First-principles data

I₂PdSe₆ in P-1, nanosheet, 1-layer slab by r²SCAN+D3(BJ)-ATM => energy of cleavage 0.30 J/m2
Bi₂S₄Sb₄Te₅ in Cm, nanosheet, 1-layer slab by r²SCAN+rVV10 => energy of cleavage 0.29 J/m2
AuPS₂ in Pm, nanosheet, 3L by HSE06+D3 => energy of cleavage 0.28 J/m2
Li2TeI6 in R-3, sheet, 1 layer by r²SCAN+D3(BJ) => energy of cleavage 0.20 J/m2
lead manganese bromide (PbMnBr₄) in P2/m, nanosheet, 3L by SevenNet-0+D3(BJ) (machine-learned potential) => energy of cleavage 0.20 J/m2
Br₂ISc in C2/m, nanosheet, 1-layer slab by r²SCAN+D3(BJ) => energy of cleavage 0.19 J/m2
S₅Se₅Sn₃Zr₂ in Cm, nanosheet, 1-layer slab by rVV10 => energy of cleavage 0.35 J/m2
C₂N₂H₅Cl in Cmc2₁, nanosheet, 3L by SevenNet-0+D3(BJ) (machine-learned potential) => energy of cleavage 0.19 J/m2